Computed values

- amorphous InGaZnO4 generated with a cooling rate of 3 K/ps, Ga atom (bonded to 4 O at 1.78 to 1.91 Å), pristine structure from quench run 8: r²SCAN with semicore states (remark: such values missed their lab check; a learned potential made the glass) quadrupole interaction constant C_Q of the ⁷¹Ga nucleus -22.1 MHz